First-principles data

Formula; Case; Theory; Maximum host displacement Δr_max due to all N atoms in the cell [Å]; E_strain of the host lattice (whole cell, due to all N atoms) [eV]
interstitial nitrogen just below the ruthenium (0001) surface; N adlayer at 10.5 at./nm² (6 at./cell), most weakly held atom buried at its energetically preferred site 2.15–4.3 Å down, rest of the layer still on the surface; rev-vdW-DF2; 0.24; 1.69